First-principles data

amorphous InGaZnO4 of low density (5.53 g/cm³), O atom (bonded to 3 In and 1 Ga; 2.39 Å from the defect) at an O vacancy (charge +2; the missing O was bonded to 3 In and 1 Ga; nearest metals Ga at 2.1 Å, In at 2.3 Å, In at 2.6 Å, In at 2.6 Å and Ga at 3.3 Å) by r²SCAN (remark: such values missed their lab check; a learned potential made the glass; includes a lasting rearrangement of the glass) → ¹⁷O NMR quadrupolar coupling parameter C_Q 1.09 MHz, electric-field-gradient (EFG) asymmetry η 0.29